Al3O3N glass, reaction Al-O + NH3 → Al-NH2 + H-O of one molecule with one Al-O bond, cleavage of one typical 1.77 Å bond between the attacked Al (bonded to 3 O, 1 N) and O (bonded to 3 Al, at 112° and 114° to the cleaved bond)
functional: r2SCAN+rVV10
remark: a learned potential made the glass; other bonds change too
change in zero-point energy on forming the prereaction complex from the gas-phase molecule and the empty glass: 0.18 eV